| formula | space group | system | method | calculated energy band gap [eV] | experiment |
|---|---|---|---|---|---|
| KClF₆ | R3̄, No. 148 | +2.25% axial strain in the [112̄0] direction | HSE | 4.41 | - |
| NaScGeO₄ | I4̄, No. 82 | - | GW (G₀W₀@HSE06) | 6.95 | - |
| HfNbRh₆ | P4/mmm, No. 123 | - | HISS+SOC | 0.00 | - |
| HfZrCo2Zn | Imm2 | - | LDA | 0.00 | - |
| Cs2SnCl4I2 | I4/mmm | - | HSE | 2.36 | - |
| Au3Sn6BiSb2 | C2/m | +0.75% uniaxial strain along [001] | HSE | 0.00 | - |
| Cs2Al2As2S | C2/m | - | rMS-RPBEl | 1.85 | - |
| ordered BeSnP₁.₅Sb₀.₅ | C2, No. 5 | in the unit cell of Be₂Sn₂P₃As | TASK | 0.60 | - |
| LaYAuZn | F4̄3m, No. 216 | - | HSE | 0.00 | - |
| CoSbS₄ | C2/m, No. 12 | - | HSE | 0.75 | - |
| ordered Mg₀.₄Zn₀.₆O | Imm2, No. 44 | - | HSE | 3.13 | Mg0.4Zn0.6O (alloy, wurtzite, P63mc): optical gap = 4.35 eV (film, 298 K, direct-gap plot, excitonic edge, barrier layer, optical transmittance) |
| Ti₂Mo | P4/mmm, No. 123 | - | r²SCAN | 0.00 | - |
| Zn₅HgO₆ | C2/m, No. 12 | - | HSE | 1.12 | - |
| ordered CuIn₀.₅Ga₀.₅Se₂ | I4̄, No. 82 | - | r²SCAN | 0.32 | - |
| K₃LuBr₆ | C2/m, No. 12 | - | HSE | 5.53 | - |
| Sr₃SeTe₂ | C2/m, No. 12 | - | HSE | 2.51 | - |